Crystal	Space group	Case	Functional	Remark	Formation energy [eV atom⁻¹]
TiSiC<sub>2</sub>	Pmc2<sub>1</sub>	-	r2SCAN meta-GGA	-	-0.28
Ni<sub>2</sub>Zr<sub>3</sub>Si<sub>3</sub>Ge	Cm	-	HSE06 hybrid DFT	-	-0.89
SbAl3N2P2	P3m1	-	r2SCAN meta-GGA	-	-0.51
GaCo<sub>3</sub>Mg<sub>2</sub>	R-3m	-	DFT (PBEsol)	-	-0.13
AgOsTaO<sub>6</sub>	P312	-	r2SCAN meta-GGA	doubtful	-1.61
CuCoCl3I	P1	-	SevenNet-l3i5 (machine-learned potential)	-	-0.48
ScHfBi	P4/nmm	-	PET-OMAD-S (machine-learned potential)	-	-0.48
PdZr<sub>6</sub>Se<sub>2</sub>	P-62m	-	DFT (PBEsol)	-	-0.80
TaPd7	Fm-3m	-	rSCAN	doubtful: it includes the strain energy of another functional's geometry	-0.26
lithium selenogallate	I-42d	-	MACE-MPA-0 (machine-learned potential)	-	-0.93
VMnCo4Ga2	R-3m	R-3m order with 50% unlike pairs	r2SCAN meta-GGA	-	-0.25
Ga2AlB2N5	R3m	-	PET-MAD-S 1.6 (machine-learned potential)	-	-0.78
BaZrP2	R-3m	-	WC	doubtful: it includes the strain energy of another functional's geometry	-1.19
MgSc2SiO6	R-3	-	r2SCAN+rVV10	-	-3.42
ZrSc<sub>2</sub>MgO	P4/mmm	-	vdW-DF-C09	doubtful: it includes the strain energy of another functional's geometry	-1.35
Sc5Pt4Mg	P4/mmm	-	DFT (PBEsol)	-	-0.98
SnNiLa	P-62m	-	TPSS	doubtful: it includes the strain energy of another functional's geometry	-0.65
Al<sub>2</sub>Cu<sub>5</sub>Ca<sub>2</sub>	P4/mmm	-	HSE06 hybrid DFT	doubtful: it includes the strain energy of another functional's geometry	-0.09
Fe2Cu4SeS3	Cm	-	PET-OMat-S (machine-learned potential)	-	-0.15
In<sub>2</sub>LaCsCl<sub>6</sub>	R3	-	WC	doubtful: it includes the strain energy of another functional's geometry	-1.68
Pb2MgSTeSe	Cm	-	HSE06 hybrid DFT	doubtful: it includes the strain energy of another functional's geometry	-0.73
Sb4O2S2TeSe	P-1	P-1 order with 67% unlike pairs	r2SCAN+D3(BJ)	-	-0.67
C<sub>2</sub>H<sub>6</sub>IBi	Pbca	-	PET-OMAD-S+D3(BJ) (machine-learned potential)	-	-0.16
CuFe<sub>2</sub>Sc<sub>3</sub>	P4/mmm	-	r2SCAN meta-GGA	-	0.01